thermal ALD of NiAl on Al/Ni-terminated NiAl(110) using NiCl2 and then Al(CH3)3, doses: 10 Pa for 2 s then 100 Pa for 10 s, with 5 s purges / a mean-field microkinetic model on r²SCAN+rVV10//rev-vdW-DF2 (worse than guessing on published processes) (remark: this model missed its lab check; growth from the precursor alone may be false; saturation is unsure, as dense layers rebuild the surface; self-limited growth, with solid C favoured; not yet steady) / net areal density of Al atoms added per cycle at 400 °C: 2.1 atoms/nm² / net areal density of Ni atoms added per cycle at 400 °C: 1.5 atoms/nm²
thermal ALD of RhAl on Al/Rh-terminated RhAl(110) using Rh(CH2CHCH2)(CO)2 and then Al(C2H5)3, doses: 10 Pa for 2 s then 100 Pa for 10 s, with 5 s purges / a mean-field microkinetic model on optB88-vdW//rev-vdW-DF2 (worse than guessing on published processes) (remark: this model missed its lab check; the model has no sink for the precursor's carbon, so any that stays limits growth; no growth of RhAl, with solid C favoured; that may be false, as this functional puts deposition too far uphill; not yet steady) / net areal density of Al atoms added per cycle at 100 °C: 0.013 atoms/nm² / net areal density of Rh atoms added per cycle at 100 °C: 0.014 atoms/nm² / net areal density of Al atoms added per cycle at 200 °C: 0.00 atoms/nm² / net areal density of Rh atoms added per cycle at 200 °C: 0.00 atoms/nm² / net areal density of Al atoms added per cycle at 300 °C: 0.0087 atoms/nm² / net areal density of Rh atoms added per cycle at 300 °C: 0.0087 atoms/nm²
thermal ALD TiAl film deposited on the Al-terminated (110) face of gamma-TiAl by pulsing Ti(N(CH3)2)4 first, Al(CH3)3 second and H2 third, doses: 10 Pa for 2 s then 100 Pa for 10 s then 100 Pa for 10 s, with 5 s purges / a mean-field microkinetic model on rev-vdW-DF2 (worse than guessing on published processes) (remark: this model missed its lab check; the model has no sink for the precursor's carbon, so any that stays limits growth; saturation is unsure, as dense layers rebuild the surface; no growth of TiAl, with solid TiC favoured; that may be false, as this functional puts deposition too far uphill; not yet steady) / net areal density of Al atoms added per cycle at 300 °C: 0.032 atoms/nm² / net areal density of Ti atoms added per cycle at 300 °C: 0.00 atoms/nm²
thermal ALD recipe for Al3Sc that doses Sc(acac)3 first, Al(CH3)3 second and H2 last onto (111)-oriented, Al/Sc-terminated Al3Sc, doses: 10 Pa for 2 s then 100 Pa for 10 s then 100 Pa for 10 s, with 5 s purges, acac: acetylacetonate / a mean-field microkinetic model on optB88-vdW//rev-vdW-DF2 (worse than guessing on published processes) (remark: this model missed its lab check; the model has no sink for the precursor's carbon, so any that stays limits growth; saturation is unsure, as dense layers rebuild the surface; no growth of Al3Sc, with solid C favoured; that may be false, as this functional puts deposition too far uphill; not yet steady) / net areal density of Al atoms added per cycle at 300 °C: 0.00 atoms/nm² / net areal density of Sc atoms added per cycle at 300 °C: 0.00 atoms/nm²
thermal ABC-type ALD of CoAl (A = Co(CO)3(NO), B = Al(CH3)3, C = H2) on Al/Co-terminated CoAl(110), doses: 10 Pa for 2 s then 100 Pa for 10 s then 100 Pa for 10 s, with 5 s purges / a mean-field microkinetic model on r²SCAN+rVV10//rev-vdW-DF2 (worse than guessing on published processes) (remark: this model missed its lab check; growth from the precursor alone may be false; the model has no sink for the precursor's carbon, so any that stays limits growth; saturation is unsure, as dense layers rebuild the surface; the slab's lower magnetic state isn't used; no growth of CoAl, with solid AlN favoured; that may be false, as this functional puts deposition too far uphill) / net areal density of Al atoms added per cycle at 100 °C: 0.00 atoms/nm² / net areal density of Co atoms added per cycle at 100 °C: 0.00 atoms/nm²
RuCl4/AlH3(N(CH3)3) thermal ALD process for RuAl on Al-terminated RuAl(100), doses: 10 Pa for 2 s then 100 Pa for 10 s, with 5 s purges / a mean-field microkinetic model on RPBE//rev-vdW-DF2 (worse than guessing on published processes) (remark: this model missed its lab check; growth from the precursor alone may be false; some by-products' volatility is assumed; growth; the co-reactant alone keeps depositing its own metal) / net areal density of Al atoms added per cycle at 200 °C: 2.1 atoms/nm² / net areal density of Ru atoms added per cycle at 200 °C: 2.2 atoms/nm²
thermal ALD of Al3Ti on Al-terminated Al3Ti(110) from Ti(N(CH3)2)2Cl2, then AlH3(N(CH3)3), doses: 10 Pa for 2 s then 100 Pa for 10 s, with 5 s purges / a mean-field microkinetic model on rev-vdW-DF2 (worse than guessing on published processes) (remark: this model missed its lab check; growth from the precursor alone may be false; the model has no sink for the precursor's carbon, so any that stays limits growth; some by-products' volatility is assumed; saturation is unsure, as dense layers rebuild the surface; no growth of Al3Ti, with solid TiN favoured; that may be false, as this functional puts deposition too far uphill; the co-reactant alone keeps depositing its own metal; not yet steady; a gap in growth may be false, as a full layer can jam in the model) / net areal density of Al atoms added per cycle at 300 °C: 0.00 atoms/nm² / net areal density of Ti atoms added per cycle at 300 °C: 0.0080 atoms/nm²
thermal ALD of CuAl2 on Al-terminated θ-CuAl2(001) from [Cu(Me-amd)]2, then AlH3(N(CH3)3), doses: 10 Pa for 2 s then 100 Pa for 10 s, with 5 s purges, Me-amd: N,N'-dimethylacetamidinate / a mean-field microkinetic model on r²SCAN+rVV10//rev-vdW-DF2 (worse than guessing on published processes) (remark: this model missed its lab check; growth from the precursor alone may be false; the precursor already loosens a ligand as it lands; the model has no sink for the precursor's carbon, so any that stays limits growth; saturation is unsure, as dense layers rebuild the surface; the cycles deposit an excess of the co-reactant's metal, off the film's composition, with solid AlN favoured; the amount may depend on the film's assumed reach; the co-reactant alone keeps depositing its own metal) / net areal density of Al atoms added per cycle at 100 °C: 200 atoms/nm² / net areal density of Cu atoms added per cycle at 100 °C: 10 atoms/nm²
thermal ALD of IrAl on Al/Ir-terminated IrAl(110) from IrCp(CO)2, then Al(CH3)3, then H2, doses: 10 Pa for 2 s then 100 Pa for 10 s then 100 Pa for 10 s, with 5 s purges / a mean-field microkinetic model on r²SCAN+rVV10//rev-vdW-DF2 (worse than guessing on published processes) (remark: this model missed its lab check; the model has no sink for the precursor's carbon, so any that stays limits growth; self-limited growth) / net areal density of Al atoms added per cycle at 300 °C: 2.2 atoms/nm² / net areal density of Ir atoms added per cycle at 300 °C: 2.8 atoms/nm² / net areal density of Al atoms added per cycle at 400 °C: 7.4 atoms/nm² / net areal density of Ir atoms added per cycle at 400 °C: 6.4 atoms/nm²